Computed values

When the recoil ejection of Cu from the surface of H/Cu(111) at a coverage of 18.2 atoms/nm² (single MD trajectory, 5.688 eV outward normal recoil of Cu (9 Cu-Cu, 3 Cu-H surface bonds, depth 0.85 Å below the top atom), cell area 0.66 nm², 0 K) is calculated with r2SCAN molecular dynamics, the height gained by the copper atom after 126.15 fs is 3.52 Å and the height gained by the copper atom after 167.95 fs is 4.01 Å.